According to r²SCAN+rVV10, Al(110) slab, initially bare, with F surface coverage of 26.7 atoms per square nanometre (0.90 nm² slab cell) (remark: a rebuilt layer, which a real surface needn't reach) has a mean Bader charge before the modification (surface Al bonded to 1 F of the added atoms) of 0.07 e, a mean length of the intact back bonds to Al before the modification (surface Al bonded to 1 F of the added atoms) of 2.837 Å and a mean length of the intact back bonds to Al after the modification (surface Al bonded to 1 F of the added atoms) of 2.780 Å.

According to r²SCAN+rVV10, a rearranged form of bare monoclinic HfO2(001), after adsorbing 0.9 HCl per nm² (1.05 nm² cell) has a mean Bader charge before the modification (surface Hf bonded to 1 Cl of the added atoms) of 2.66 e, a mean Bader charge after the modification (surface Hf bonded to 1 Cl of the added atoms) of 2.68 e, a mean length of the intact back bonds to O before the modification (surface Hf bonded to 1 Cl of the added atoms) of 2.083 Å and a mean length of the intact back bonds to O after the modification (surface Hf bonded to 1 Cl of the added atoms) of 2.122 Å.

According to r²SCAN+rVV10, initially bare InP(110), after adsorbing 5.4 H per nm² (1.47 nm² cell) has a mean Bader charge before the modification (surface P bonded to 1 H of the added atoms) of -0.82 e, a mean Bader charge after the modification (surface P bonded to 1 H of the added atoms) of -0.16 e, a mean length of the intact back bonds to In before the modification (surface P bonded to 1 H of the added atoms) of 2.528 Å and a mean length of the intact back bonds to In after the modification (surface P bonded to 1 H of the added atoms) of 2.595 Å.

According to r²SCAN+rVV10, the hydroxylated (111) surface of bixbyite In2O3 with 3.4 bridging OH groups per nm², following adsorption of 1.1 HCl per nm² (1.78 nm² slab cell) (remark: a rebuilt layer, which a real surface needn't reach) has a mean Bader charge before the modification (surface In bonded to 1 Cl of the added atoms) of 1.94 e, a mean Bader charge after the modification (surface In bonded to 1 Cl of the added atoms) of 1.93 e, a mean length of the intact back bonds to O before the modification (surface In bonded to 1 Cl of the added atoms) of 2.188 Å and a mean length of the intact back bonds to O after the modification (surface In bonded to 1 Cl of the added atoms) of 2.192 Å.